## orthorhombic La₁₅TcO₁₆Se₄S₈ in Pmm2, no. 25
r²SCAN results
K_0: 80 GPa

## hexagonal KTa₆Si₆N₁₅ in P6̄2m, no. 189
r²SCAN results
K_0: 124 GPa

## monoclinic CsPb₁₀ScHfO₂₄ in Cm, no. 8
r2SCAN+rVV10 results
K_0: 81 GPa

## BeInSiN3 in Cc
r²SCAN results
K_0: 194 GPa

## orthorhombic lithium metavanadate in Pca2₁, no. 29
r2SCAN+U results
K_0: 47 GPa

## tetragonal In₂TeSe₄ in I4/m, no. 87
r2SCAN+rVV10 results
K_0: 25 GPa

## cubic Y₃Ni₁₁ in Fm3̄m, no. 225
r²SCAN results
K_0: 109 GPa

## AcRu2Ge2 in Fddd
r²SCAN results
K_0: 122 GPa